Simulation summary

Mn4Pt5 in I4/mmm
functional: PET-OMat-S (machine-learned potential)
remark: without LO-TO splitting
highest-frequency Γ mode without LO–TO splitting: 253 cm^-1